First-principles data

Formula  Space group  Method  Formation energy from the elements [eV atom⁻¹]
Tl2ScF5  C2/c  r2SCAN  -3.1
La3ZrN4  Cmmm  r2SCAN  -1.6